{"compound": "Zr2Ir3Cd2", "space_group": "R-3m", "system": "+1.2% uniaxial strain along [1-100]", "method": "HSEsol", "atomic volume [Å3/atom]": 18.4}